compound & space group & theory & reflectance (450 nm) [%] & reflectance (550 nm) [%] & reflectance (633 nm) [%] & reflectance (650 nm) [%] \\
\hline
FeIr5Al6 & #65 & r²SCAN & 40 & 43 & 45 & 45 \\
Ta2FeB2 & #71 & r²SCAN & 44 & 49 & 50 & 50 \\
Ta2NbSi6 & #21 & r²SCAN & 53 & 51 & 47 & 46 \\
Mg2Ag9Al4 & #164 & r²SCAN & 65 & 63 & 60 & 60 \\
SrNiPtAl5 & #44 & r²SCAN & 54 & 51 & 54 & 55 \\
TiRh4 & #87 & r²SCAN & 72 & 71 & 73 & 74 \\
SmPdHg & #189 & r²SCAN & 44 & 48 & 51 & 51 \\
Mg6PdZn5 & #10 & r²SCAN & 81 & 84 & 85 & 85 \\
HfN & P63/mmc & r²SCAN & 57 & 67 & 70 & 69 \\
TiPtZn & #189 & r²SCAN & 53 & 55 & 58 & 58 \\
Sc2InB2 & #65 & r²SCAN & 44 & 41 & 45 & 46 \\
Ca2AcSnN & #123 & r2SCAN+rVV10 & 38 & 36 & 35 & 35 \\
MoNiIr2 & Pmmn & r²SCAN & 67 & 63 & 62 & 62 \\
CaYCuAs2 & #186 & r²SCAN & 38 & 53 & 51 & 51 \\
Pd8Te2Se & #12 & r²SCAN & 50 & 52 & 53 & 53 \\
Nb3Ni2 & I4/mmm & r²SCAN & 57 & 60 & 58 & 58 \\
Ba2AgAu3Bi4 & P-4m2 & r2SCAN+rVV10 & 47 & 49 & 49 & 49 \\
YTaRu2 & #123 & r²SCAN & 52 & 52 & 52 & 53 \\
LaNiZn2Ga & P4/mmm & r²SCAN & 49 & 55 & 53 & 54 \\
Rh3InC & #221 & r²SCAN & 54 & 51 & 58 & 60 \\
Zr8C3ON4 & #166 & r²SCAN & 18 & 59 & 74 & 75 \\
ScHfZr2As4 & #10 & r²SCAN & 39 & 36 & 35 & 35 \\
Tl2Ra3O5Cl2 & I4/mmm & r²SCAN & 15 & 14 & 13 & 13 \\
V3Te4 & C2/m & r²SCAN & 37 & 35 & 33 & 33 \\
Sc6Ag5Ga & Cmmm & r²SCAN & 40 & 37 & 43 & 45 \\
In5Ga4 & #12 & r²SCAN & 87 & 86 & 85 & 85 \\
BaZn4Sn3 & #123 & r²SCAN & 60 & 55 & 57 & 57 \\
NbIn2 & P4/mmm & r²SCAN & 49 & 47 & 47 & 46 \\
ScTiAu4Ga2 & P4/mmm & r²SCAN & 49 & 57 & 62 & 63 \\
La2Au3GaAl4 & #115 & r²SCAN & 51 & 52 & 51 & 52 \\
Sr2RhSn2 & #12 & r²SCAN & 44 & 46 & 46 & 47 \\
VFe4Ni3 & #71 & r²SCAN & 63 & 66 & 66 & 66 \\